According to r²SCAN + T-matrix and Boltzmann transport, nickel at the carbon position in 4H-CSi (4H structure, nickel shifted off the quasicubic carbon site to an interstitial-like position next to the vacancy, 1×10²⁰ defects per cm³ in the +2 charge state, ignoring scattering by free carriers) (remark: this method missed its lab check on dopants that give free carriers) has a mean rate of pure mass-difference scattering of phonons by defects at 2 THz of 0.22 ns⁻¹, a mean rate of pure mass-difference scattering of phonons by defects at 3 THz of 1.3 ns⁻¹, a mean rate of pure mass-difference scattering of phonons by defects at 4 THz of 5.6 ns⁻¹, a mean rate of pure mass-difference scattering of phonons by defects at 6 THz of 76 ns⁻¹, a mean rate of pure mass-difference scattering of phonons by defects at 8 THz of 130 ns⁻¹ and a mean rate of pure mass-difference scattering of phonons by defects at 12 THz of 53 ns⁻¹.